Computed values

With scalar-relativistic r2SCAN, we obtain for an isolated pair of neutral Os atoms (lowest electronic state found) an energy of the next electron configuration found above the lowest (1.6 Å apart) of 0.33 eV, an energy of the next electron configuration found above the lowest (1.8 Å apart) of 0.22 eV and an energy of the next electron configuration found above the lowest (2 Å apart) of 0.30 eV.
With HSE06+rVV10 on r2SCAN+rVV10 geometries, we obtain for one molybdenum atom on an unsupported, defect-free monolayer of 1T-HfSe2 (adsorption site, 48-atom periodic sheet) a highest filled level relative to the vacuum (on the atom's side) of -5.78 eV and a lowest empty level relative to the vacuum (on the atom's side) of -4.40 eV.
With rev-vdW-DF2, we obtain for solid Ti(C5H5)2(OMe)Cl (molecular crystal, space group Pbca, 8 formula units per primitive cell) a density of 1.568 g/cm³, a shortest lattice constant of 11.367 Å, a middle lattice constant of 12.439 Å and a longest lattice constant of 14.649 Å.
With transition-state theory on optB88-vdW//r2SCAN+rVV10, we obtain for the reaction O-H* + MoO2Cl2 → O-MoO2Cl* + HCl at a full inhibitor layer of hexamethyldisilazane (bound by SiMe3(NHSiMe3) + H* → SiC3H9* + SiC3H11N; 2.8 per nm²), less one molecule per cell, on a-SiO2 (4.1 OH/nm²) (lateral cell area 1.45 nm², under 10 Pa of gas) (remark: not checked against measurements; one patch of a glass that a learned potential made; the slab has a lower form; with estimated vibrations) a log10 of the net rate per site in s⁻¹, ignoring competing reactions (250 °C) of -1.4, a log10 of the net rate per site in s⁻¹, ignoring competing reactions (400 °C) of -1.1 and a log10 of the net rate per site in s⁻¹, ignoring competing reactions (550 °C) of -0.9.
Calculations on a single Mo adatom on the Ta(110) surface whose outermost layer is one-quarter Ti with r2SCAN+rVV10 (remark: this method missed its lab check on metal adatoms; the slab's magnetism may be an artefact; the added element's arrangement is assumed) yield an adsorption energy from the free atom (negative if bound) of -4.758 eV.
With LAK + Boltzmann transport, we obtain for fcc Ir(110) under a thin melt-quenched TiN layer (layer of 45 atoms per nm², mean of 2 samples, 125 Å² surface cell) (remark: the same calculation in r2SCAN missed its lab check; a learned potential made the layer; so thin a layer can crystallize, which makes the result depend on the cell) a diffuseness 1 - p of electron scattering (share of drift momentum lost, 0 if specular) of 0.655, an added resistivity times thickness per surface of a thick film (averaged over current directions) of 4.64 μΩ cm nm, an added resistivity times thickness per surface of a thick film (current along [1-10]) of 3.66 μΩ cm nm and an added resistivity times thickness per surface of a thick film (current along [001]) of 5.63 μΩ cm nm.
Calculations on the gas-phase reaction GaCl2(OCH2CF3) → GaCl2 + OCH2CF3 with ωB97M-V//PBE0-D3(BJ) (remark: not checked against measurements) yield a bond dissociation enthalpy at 298 K of 362.4 kJ/mol, a Gibbs energy of reaction at 298 K and 1 bar of 307 kJ/mol, a Gibbs energy of reaction at 500 K and 1 bar of 267 kJ/mol and a Gibbs energy of reaction at 700 K and 1 bar of 226 kJ/mol.
With LAK with a full core hole on r2SCAN geometries, we obtain for the O atom (of those within 4 Å) whose 1s level changes most at an O vacancy (charge +2) in a-InGaZnO4 (remark: such values missed their lab check; a learned potential made the glass; some sites include a lasting rearrangement of the glass) a shift of the onset of the O K-edge absorption (relative to the same atom without the defect, mean over the 6 sites where it's bonded to 1 In, 1 Ga and 1 Zn) of -0.21 eV, a shift of the onset of the O K-edge absorption (relative to the same atom without the defect, mean over the 9 sites where it's bonded to 1 In, 1 Ga and 2 Zn) of 0.06 eV, a shift of the onset of the O K-edge absorption (relative to the same atom without the defect, mean over the 3 sites where it's bonded to 1 In and 2 Zn) of -0.12 eV, a shift of the centroid of the O K-edge absorption (relative to the same atom without the defect, mean over 64 sites) of -0.12 eV, a shift of the centroid of the O K-edge absorption (relative to the same atom without the defect, lowest of 64 sites) of -0.77 eV and a shift of the centroid of the O K-edge absorption (relative to the same atom without the defect, highest of 64 sites) of 0.62 eV.